First-principles data

Crystal  Space group  System  experiment  Theory  Result
MgScB4  Pmmm  1 + 1 superlattice  -  DFT (r2SCAN)  density 3.183 g/cm³; mean distance to the nearest neighbour 2.018 Å; lattice constant a 3.117 Å; lattice constant b 3.523 Å; lattice constant c 5.345 Å; mean distance from Mg to its 12 nearest neighbours 2.505 Å
ordered Ga0.2In0.8N  I-4m2  -  -  DFT (r2SCAN)  density 6.775 g/cm³; mean distance to the nearest neighbour 2.107 Å; lattice constant a 3.454 Å; lattice constant c 24.62 Å; mean distance from the Ga site to its 4 nearest neighbours 1.998 Å
Al5P3NSb  R3m  -  -  DFT (r2SCAN)  density 3.030 g/cm³; mean distance to the nearest neighbour 2.266 Å; lattice constant a 3.807 Å; lattice constant c 47.64 Å; mean distance from the N site to its 4 nearest neighbours 2.152 Å
ZrVW  Imma  -  -  DFT (r2SCAN)  density 10.34 g/cm³; mean distance to the nearest neighbour 2.790 Å; lattice constant a 5.273 Å; lattice constant b 5.327 Å; lattice constant c 7.455 Å; mean distance from the W site to its 12 nearest neighbours 2.874 Å
CrMoPt8  P4/m  -  -  DFT (r2SCAN)  density 18.79 g/cm³; mean distance to the nearest neighbour 2.750 Å; lattice constant a 6.216 Å; lattice constant c 3.908 Å; mean distance from the Pt site to its 12 nearest neighbours 2.777 Å
W4SiC2P  P-6m2  -  -  DFT (r2SCAN)  density 13.29 g/cm³; mean distance to the nearest neighbour 2.250 Å; lattice constant a 3.170 Å; lattice constant c 11.75 Å; mean distance from the W site to its 3 nearest neighbours 2.142 Å
ScCu2Ga  P4/mmm  -  -  DFT (r2SCAN)  density 6.663 g/cm³; mean distance to the nearest neighbour 2.665 Å; lattice constant a 3.174 Å; lattice constant c 5.982 Å; mean distance from the Cu site to its 14 nearest neighbours 2.876 Å
Zn3AsCl2I  Pm  -  -  DFT (r2SCAN)  density 4.078 g/cm³; mean distance to the nearest neighbour 2.403 Å; lattice constant a 6.774 Å; lattice constant b 4.121 Å; lattice constant c 6.862 Å; β of the conventional cell 94.71 °
In2AlGa3P6  P1  -  -  DFT (r2SCAN)  density 4.101 g/cm³; mean distance to the nearest neighbour 2.389 Å; lattice constant a 6.851 Å; lattice constant b 6.859 Å; lattice constant c 6.868 Å; mean distance from Al to its 4 nearest neighbours 2.372 Å
Cs2CaMgAs2  P-4m2  -  -  DFT (r2SCAN)  density 3.912 g/cm³; mean distance to the nearest neighbour 3.184 Å; lattice constant a 4.903 Å; lattice constant c 8.477 Å; mean distance from the Cs site to its 14 nearest neighbours 4.012 Å
CuPbSb  P2_13  -  -  DFT (r2SCAN)  density 9.086 g/cm³; mean distance to the nearest neighbour 2.680 Å; lattice constant a 6.596 Å; mean distance from the Pb site to its 4 nearest neighbours 2.922 Å
moly disilicide  Cmcm  -  MoSi2 (tetragonal, I4/mmm): density 6.24 g/cm³ (X-ray density)  DFT (r2SCAN)  density 6.214 g/cm³; mean distance to the nearest neighbour 2.578 Å; lattice constant a 3.212 Å; lattice constant b 12.35 Å; lattice constant c 4.098 Å; mean distance from the Mo site to its 10 nearest neighbours 2.619 Å
As2Sb2S3Se3  R3m  -  -  r2SCAN+D3(BJ)  density 5.120 g/cm³; mean distance to the nearest neighbour 2.655 Å; lattice constant a 3.820 Å; lattice constant c 55.93 Å; mean distance from the As site to its 6 nearest neighbours 2.695 Å
Cd4PbTe5  R3m  -  -  hybrid DFT (HSE06)  density 5.723 g/cm³; mean distance to the nearest neighbour 2.869 Å; lattice constant a 4.660 Å; lattice constant c 59.93 Å; mean distance from the Pb site to its 4 nearest neighbours 3.146 Å
ordered Ga0.8In0.2Sb  Imm2  -  -  DFT (r2SCAN)  density 5.543 g/cm³; mean distance to the nearest neighbour 2.671 Å; lattice constant a 4.403 Å; lattice constant b 21.98 Å; lattice constant c 6.205 Å; mean distance from the In site to its 4 nearest neighbours 2.807 Å
Ta2Ge3  I4/mmm  -  -  DFT (r2SCAN)  density 11.79 g/cm³; mean distance to the nearest neighbour 2.763 Å; lattice constant a 3.376 Å; lattice constant c 14.33 Å; mean distance from the Ta site to its 14 nearest neighbours 2.964 Å
Ti3Pd  I4/mmm  -  -  DFT (r2SCAN)  density 6.410 g/cm³; mean distance to the nearest neighbour 2.695 Å; lattice constant a 3.811 Å; lattice constant c 8.919 Å; mean distance from the Pd site to its 12 nearest neighbours 2.854 Å
Cs2InGaSe4  C2  -  -  DFT (r2SCAN)  density 4.325 g/cm³; mean distance to the nearest neighbour 2.790 Å; lattice constant a 7.960 Å; lattice constant b 12.60 Å; lattice constant c 6.433 Å; β of the conventional cell 114.2 °
ZrGe3S2Se6  Pm  -  -  r2SCAN+D3(BJ)  density 4.994 g/cm³; mean distance to the nearest neighbour 2.490 Å; lattice constant a 6.322 Å; lattice constant b 3.558 Å; lattice constant c 12.52 Å; β of the conventional cell 90.47 °
Be2Zn2SeTe3  Cm  -  -  DFT (r2SCAN)  density 5.282 g/cm³; mean distance to the nearest neighbour 2.407 Å; lattice constant a 13.43 Å; lattice constant b 4.083 Å; lattice constant c 7.100 Å; β of the conventional cell 99.57 °
RbKTe  P4/nmm  -  -  hybrid DFT (HSE06)  density 3.105 g/cm³; mean distance to the nearest neighbour 3.530 Å; lattice constant a 5.435 Å; lattice constant c 9.130 Å; mean distance from the K site to its 4 nearest neighbours 3.481 Å
Ba4CuAg7  Fmm2  -  -  DFT (r2SCAN)  density 6.496 g/cm³; mean distance to the nearest neighbour 2.975 Å; lattice constant a 8.774 Å; lattice constant b 9.590 Å; lattice constant c 16.62 Å; mean distance from Ag to its 3 nearest neighbours 2.789 Å
SrRh2Sb2  P3_221  -  -  DFT (r2SCAN)  density 7.253 g/cm³; mean distance to the nearest neighbour 2.703 Å; lattice constant a 7.463 Å; lattice constant c 7.646 Å; mean distance from the Sb site to its 4 nearest neighbours 2.571 Å
CsPdCl3  C2/m  -  -  hybrid DFT (HSE06)  density 3.206 g/cm³; mean distance to the nearest neighbour 2.544 Å; lattice constant a 7.895 Å; lattice constant b 10.16 Å; lattice constant c 9.057 Å; β of the conventional cell 99.71 °